harmonic transition-state theory on optB88-vdW//rev-vdW-DF2 run on N₂H₄* → NH₂NH* + H* on Mo(110) precovered with 5.3 Cl/nm², supercell area of 1.12 nm² (remark: the same calculation in rev-vdW-DF2 missed its lab check on clean surfaces' barriers; the layer rearranges into a higher form than its reference, and a lower one may exist; any barrier to entering the layer is left out) finished: log10 of the reactive sticking probability at 300 °C, assuming no blocking by the layer = 0.0
harmonic transition-state theory on optB88-vdW//rev-vdW-DF2 run on reaction Ir(EtCp)(cod)* → Ir(cyclo[CCH2CH2CHCHCH2CH2CH])(EtCp)* + H* on Ir(211) precovered with 1.1 (EtCp) per nm², 1.82 nm² cell, cod: 1,5-cyclooctadiene (remark: the same calculation in rev-vdW-DF2 missed its lab check on clean surfaces' barriers; the barrier may be far too high, as the path may not begin at the reactant's lowest pose; the layer rearranges into a higher form than its reference, and a lower one may exist; the search may have missed a lower arrangement of the layer; any barrier to entering the layer is left out; may be too fast, as any rise to the separated fragments isn't counted) finished: log10 of the reactive sticking probability at 300 °C, assuming no blocking by the layer = 0.0
harmonic transition-state theory on r2SCAN+rVV10//rev-vdW-DF2 run on dissociation of adsorbed CH₃OH into CH₂OH* and H* on Ru(10-15) bearing 1.2 2,4-dimethylpentadienyl per nm², 1.69 nm² cell, dmpd: 2,4-dimethylpentadienyl (remark: the same calculation in rev-vdW-DF2 missed its lab check on clean surfaces' barriers; any barrier to entering the layer is left out) finished: log10 of the reactive sticking probability at 300 °C, assuming no blocking by the layer = 0.0